Within r2SCAN+rVV10, SrCaAsI (R3m) is found to have a hole eff. mass (ab plane) of 1.8 m₀ and a hole eff. mass (c direction) of 2.8 m₀.
Within r2SCAN+rVV10, C8H5BF3IO4 (P-1) is found to have a hole mass mh at 8 degrees from [1−10] of 2.2 m₀ and a hole mass mh at 9 degrees from [110] of 4.0 m₀.
Within r2SCAN+rVV10, BaCu2GeSe4 (P3121) is found to have a hole eff. mass (ab plane) of 0.70 m₀ and a hole eff. mass (c direction) of 2.2 m₀.
RbIn2UBr6 (R3) was studied in r2SCAN+U, where its hole eff. mass (ab plane) equals 39 m₀.